Computed values

1. BaLi$_2$Si$_2$ (space group I4/mmm, tetragonal): r²SCAN net magnetic moment μ 0.00 μ_B/atom
2. 1T-nickel ditelluride (space group P$\bar{3}$m1, trigonal): r²SCAN formation energy per atom -0.23 eV per atom [experiment: formation enthalpy -21 kcal/mol (298 K)]
3. half-doped LSMO (space group R32, rhombohedral): r²SCAN largest atomic magnetic moment 2.97 μ_B, net magnetization 0.71 T, absolute value of the spin polarization at E$_F$ 100 %, energy gain of the FM state over the most stable alternative spin configuration 16.6 meV per magnetic atom
4. InBF4 (space group F-43m): HSE computed band-gap energy 5.47 eV